* clean NiSi(010) slab (Miller indices referred to the Pnma cell with b shortest), surface Si atom (bonded to 4 Ni and Si, and to C of the adsorbate; 0.1 Å above the adsorbate-free surface's top heavy atom) beside intact adsorbed CO2, coverage 0.89 × 10¹⁴ cm⁻²: r2SCAN on r2SCAN+rVV10 geometries (remark: the thin slab distorts; the surface is metastable, as it has a lower form) atoms-in-molecules (AIM) charge on Si in the ground state 0.85 e, net Bader charge of the core-ionized silicon atom, core-hole charge included -0.03 e
* 4H-silicon carbide (P63mc, No. 186), O–O defect pair (O_i–O_i), 4H host, defect charge -2: DFT (r2SCAN) Bader charge on a single Si atom at 1.3 Å from the defect centre 2.89 e, Bader charge on a single C atom at 1.6 Å from the defect centre -1.53 e, Bader charge on a single Si atom at 2.1 Å from the defect centre 2.82 e, average Bader charge of 2 C atoms 2.4 Å from the defect center -2.74 e, average Bader charge of 2 Si atoms 2.7 Å from the defect center 2.78 e, average Bader charge of 2 Si atoms 2.8 Å from the defect center 2.75 e
* alpha-quartz silicon dioxide, C replacing O (CO), defect charge of +2: DFT (r2SCAN) Bader charge on a single Si atom at 1.0 Å from the defect centre 3.06 e, Bader charge on a single O atom at 1.6 Å from the defect centre -1.27 e, Bader charge on a single O atom at 1.8 Å from the defect centre -1.58 e, Bader charge on a single O atom at 2.0 Å from the defect centre -1.61 e, Bader charge on a single O atom at 2.7 Å from the defect centre -1.65 e, Bader charge on a single Si atom at 2.7 Å from the defect centre 3.14 e
* Si0.5Ge0.5(100)-(2×1), with one H on each dimer atom, surface Si atom (bonded to Si and Ge, and to 2 O of the adsorbate; 0.1 Å above the adsorbate-free surface's top heavy atom) beside reacted H2O2 (split into 2 × OH (on Si)), coverage 0.82 per nm²: r2SCAN on r2SCAN+rVV10 geometries (remark: one random arrangement of the alloy; other products may be lower) atoms-in-molecules (AIM) charge on Si in the ground state 1.84 e, net Bader charge of the core-ionized silicon atom, core-hole charge included 1.17 e
* Si2N2O (Cmc21), vacancy of O next to a vacancy of O, charge -2, atom: Si with 3 N at 1.75 to 1.96 Å and 1 Si at 2.31 Å, 1.3 Å from the defect: DFT (r2SCAN) (remark: the vacancy's electrons may be shared out unevenly) QTAIM atomic charge of Si in the ground state 1.91 e, defect-induced change in the Bader charge on silicon -1.22 e
* β-silicon nitride, P replacing Si (PSi), charge +1, atom: Si with 4 N at 1.72 to 1.79 Å, 2.9 Å from the defect: DFT (r2SCAN) QTAIM atomic charge of Si in the ground state 3.08 e, defect-induced change in the Bader charge on silicon 0.00 e
* gaseous bis(tert-butylamino)silane (SiH2(NHtBu)2), Si atom (bonded to 2 H and 2 N), isolated, in vacuum: r2SCAN on r2SCAN+rVV10 geometries atoms-in-molecules (AIM) charge on Si in the ground state 2.88 e, net Bader charge of the core-ionized silicon atom, core-hole charge included 2.44 e
* hafnon (hafnium orthosilicate), Si vacancy defect (VSi), charge -4, atom: Si with 6 O at 1.80 Å, part of the defect: DFT (r2SCAN) QTAIM atomic charge of Si in the ground state 3.23 e, defect-induced change in the Bader charge on silicon 0.04 e
* orthorhombic MoN (molybdenum mononitride) (Pnma, No. 62), migration of the Si interstitial, lattice constants b < c < a: DFT (r2SCAN) Q_Bader(Si), lowest-energy state 2.19 e, magnetic moment of Si in the lowest-energy state 0.0 Bohr magnetons, relaxation volume Ω_rel of the lowest-energy state 14.1 Å^3, shortest Si–N interatomic distance in the most stable configuration 1.78 Å
* clean TiN(100), Si atom (bonded to 2 N and 2 C) of intact adsorbed SiMe2(NMe2)2, coverage 0.86 × 10¹⁴ cm⁻²: r2SCAN on r2SCAN+rVV10 geometries (remark: the hole is probably overscreened in this small cell) net Bader charge of the core-ionized silicon atom, core-hole charge included 2.26 e, adsorbate's uptake of Bader electrons in response to core ionisation (overstates the charge transfer) 0.57
* cubic Nb (niobium metal) (Im-3m, No. 229), Si in an interstitial position (Si_i): DFT (r2SCAN) Bader charge on Si -1.11 e, Si magnetic moment 0.0 Bohr magnetons, relaxation volume 21.0 Å^3, d_min(Si-Nb) 2.32 Å
* amorphous Al2O3 with 7.2 OH per nm², Si atom (bonded to O and 3 C) of intact adsorbed SiMe3(OMe), coverage 0.90 per nm²: r2SCAN on r2SCAN+rVV10 geometries (remark: one small patch, and a learned potential made the glass; the surface is metastable, as it has a lower form) atoms-in-molecules (AIM) charge on Si in the ground state 2.89 e, net Bader charge of the core-ionized silicon atom, core-hole charge included 2.10 e, adsorbate's uptake of Bader electrons in response to core ionisation (overstates the charge transfer) 0.08
* bare CoSi2(111) slab whose topmost trilayer is Si–Co–Si, surface Si atom (bonded to 3 Co and 2 Si, and to F of the adsorbate; 0.1 Å below the adsorbate-free surface's top heavy atom) beside reacted MoF6 (split into F4Mo (on Co and Si) and 2 × F (on Si)), coverage 0.91 × 10¹⁴ cm⁻²: r2SCAN on r2SCAN+rVV10 geometries (remark: other products may be lower) atoms-in-molecules (AIM) charge on Si in the ground state 1.10 e, net Bader charge of the core-ionized silicon atom, core-hole charge included 0.36 e
* WC (P-6m2), Si migration by the interstitial mechanism: DFT (r2SCAN) Bader atomic charge of silicon in the transition-state configuration 1.02 e, magnetic moment of Si at the transition state 0.0 Bohr magnetons, relaxation volume ΔV_rel at the transition state 13.5 Å^3, minimum Si-C distance at the transition state 1.95 Å, minimum Si-W distance at the transition state 2.23 Å
* bare Rh(111) slab, Si atom (in CH3Cl2Si; bonded to C and 2 Cl, and to Rh of the surface) of reacted SiMeCl3 (split into CH3Cl2Si (on Rh) and Cl (on Rh)), coverage 1.01 × 10¹⁴ cm⁻²: r2SCAN on r2SCAN+rVV10 geometries (remark: other products may be lower) atoms-in-molecules (AIM) charge on Si in the ground state 2.31 e, net Bader charge of the core-ionized silicon atom, core-hole charge included 1.30 e, adsorbate's uptake of Bader electrons in response to core ionisation (overstates the charge transfer) 1.26
* cubic Cu (copper) (Fm-3m, No. 225), Si substituting for Cu at the (111) coherent twin boundary: DFT (r2SCAN) net atomic charge of Si from Bader analysis, site nearest the fault plane 0.09 e, nearest-neighbor distance of Si on the site nearest the fault plane 2.52 Å, Q_Bader(Si), far from the fault 0.10 e, nearest-neighbor distance of Si far from the fault 2.52 Å, defect relaxation volume away from the fault, in the bulk-like region 0.8 Å^3